CoGe in Pnma | vdW-DF-cx | DOS near E$_F$ (about ±0.2 eV): 0.797 states/eV per atom
In$_2$GaAl$_3$P$_6$ in P3m1, Si$_\text{In}$ (site 1 of 2), sublattice concentration 1/6 | LAK | computed largest gap near E$_F$: 1.787 eV | computed ε(lowest unoccupied) − ε(highest occupied): 0.000 eV
Mo$_2$GaC, thin film exposing the (10$\bar{1}$0) face, approx. thickness 8 Å, Sn instead of the outermost Ga | r²SCAN | DOS near E$_F$ (about ±0.2 eV): 0.616 states/eV per atom
Zr$_3$S$_4$Se$_2$ in P$\bar{3}$m1, V$_\text{Zr}$[0] (next to 6 S), 36-atom host supercell | mTASK (remark: doubtful: the moment doesn't fit the electron count, so bands are partly filled on this k-mesh) | M$_{tot}$ per cell: 3.027 μ_B | largest single-site spin moment (m$_{max}$): 0.394 μ_B